First-principles data

Formula, Space group, System, Method, Remark, Result
MoNbS₈Ta₂, Pmm2, -, HSE06+D3(BJ), -, density of states within about 0.4 eV of the Fermi level 0.375 states/eV per atom
AgMo₆Pt, Pm3̄, -, LDA, -, density of states within about 0.4 eV of the Fermi level 0.932 states/eV per atom
Pt9In2Bi, P4/mmm, "neutral Pt vacancy (site 2 of 4), 24-atom cell", r2SCAN+SOC, -, density of states within about 0.4 eV of the Fermi level 0.446 states/eV per atom
C₅FTi₆, C2/m, "O dopant on a C site (site 2 of 3), site fraction 1/20", BEEF-vdW, -, density of states within about 0.4 eV of the Fermi level 0.350 states/eV per atom
MoW₅, P4/mmm, "vanadium dopant on a W site (site 3 of 3), site fraction 1/20", r²SCAN, -, density of states within about 0.4 eV of the Fermi level 0.441 states/eV per atom
In₂IrMg₄Pd, P6̄m2, "neutral Mg vacancy defect (next to 3 In, 1 Ir, 4 Mg and 3 Pd), periodic cell with 32 atoms", HSE06, -, density of states within about 0.4 eV of the Fermi level 0.374 states/eV per atom
GeSi₄Sn₃, Pmm2, "neutral Ge vacancy defect, periodic cell with 32 atoms", optB88-vdW, -, density of states within about 0.4 eV of the Fermi level 0.213 states/eV per atom
La₂Mg₆Si₃, P31m, -, HSE06, -, density of states within about 0.4 eV of the Fermi level 0.150 states/eV per atom
MoNbO₄, I4̄m2, "neutral Mo vacancy defect, periodic cell with 30 atoms", r2SCAN+SOC, -, density of states within about 0.4 eV of the Fermi level 0.428 states/eV per atom
Ti2CrIr, P4/mmm, "neutral Ir-on-Cr antisite, 32-atom cell", r2SCAN+rVV10, "doubtful: the cells may be in different spin or electronic states, so their differences needn't come from the stated change", density of states within about 0.4 eV of the Fermi level 0.513 states/eV per atom; net spin moment of the cell 4.57 μB
ScNi2Al3, P63/mmc, "Cu substituting for Ni, 1 in 16", AM05, -, density of states within about 0.4 eV of the Fermi level 0.439 states/eV per atom
C₂N₂Nb₃Ti, R3m, "neutral H interstitial, periodic cell with 32 atoms", PBEsol, -, density of states within about 0.4 eV of the Fermi level 0.328 states/eV per atom
HgIn₉Ti₄, Pm, closely spaced impurity pair, HSE06, "doubtful: the average over energy may be far from the value at the Fermi level itself, and can even change the other way", density of states within about 0.4 eV of the Fermi level 0.540 states/eV per atom
Ni₃Zn₄, P6₃/m, -, r²SCAN, -, density of states within about 0.4 eV of the Fermi level 0.545 states/eV per atom
Ti3V2C5, C2/m, -, HSEsol, -, density of states within about 0.4 eV of the Fermi level 0.243 states/eV per atom
AsNb₃Te₃, P6₃/m, "I dopant on a Te site, site fraction 1/18", r²SCAN, -, density of states within about 0.4 eV of the Fermi level 0.418 states/eV per atom
Sc6SnSe5, C2/m, "Ta substituting for Sc (site 1 of 2), 1 in 24", optPBE-vdW, -, density of states within about 0.4 eV of the Fermi level 0.562 states/eV per atom
Y6Si2PTe3, C2/m, "neutral C interstitial, 36-atom cell", HISS, -, density of states within about 0.4 eV of the Fermi level 0.145 states/eV per atom
Pd₂S₃Se, P2₁, -, rev-vdW-DF2, doubtful: it relaxed to a cell whose proportions differ from the given one's by over 8%, density of states within about 0.4 eV of the Fermi level 0.264 states/eV per atom
LaZnSi, P-6m2, "Ag substituting for Zn, 1 in 8", r²SCAN, -, density of states within about 0.4 eV of the Fermi level 0.597 states/eV per atom
ZrZn3, Pm-3m, -, PBEsol, -, density of states within about 0.4 eV of the Fermi level 0.644 states/eV per atom
Pt3Al, Pm-3m, "Bi substituting for Al, 1 in 8", LDA, -, density of states within about 0.4 eV of the Fermi level 0.559 states/eV per atom
NbPt2, Immm, "Pb substituting for Nb, 1 in 9", optB88-vdW, -, density of states within about 0.4 eV of the Fermi level 0.615 states/eV per atom
MoS₃TaTe, Pm, "Cl dopant on a S site (site 1 of 6), site fraction 1/12", vdW-DF3-opt2, -, density of states within about 0.4 eV of the Fermi level 0.473 states/eV per atom